Computed values

Calculations on Pt3Au in No. 65 with PET-OMAD-S (machine-learned potential) yield an atomic volume of 15.4 Å³/atom.
With PW91, we obtain for a two-dimensional structure of AsSbSeTe2 (remark: doubtful) an EA of 5.01 eV.